Calculations on a hafnium oxide (10-1) [P21/c]/zinc telluride (110) [F-43m] junction with r2SCAN+rVV10 yield a work of separation of 0.76 J/m², a shortest distance across of 1.85 Å and an interface dipole of -0.91 eV.